{"formula": "Mo4Ni", "sg": "Fmmm", "xc": "LDA", "remark": "doubtful: it includes the strain energy of another functional's geometry", "energy of formation [eV/atom]": 0.05}